rev-vdW-DF2 gives adsorbed RuCl2(CO)3 on Ru(0001) with preadsorbed B at 23.9 atoms/nm² (A = 1.59 nm²) (remark: this method missed its lab check on clean surfaces; an adsorbed state may be short-lived; it may split as it lands; the search may have missed a lower arrangement of the layer; the clean surface's cell may differ in width) a coverage-induced change in adsorption energy from the clean surface (positive if weaker) of 2.04 eV.